Computed values

With PBEsol, we obtain for Sr3CuAg2As3 (R32) ((10-10) in-plane biaxial strain of -3%) a volume per atom of 22.6 A^3/atom.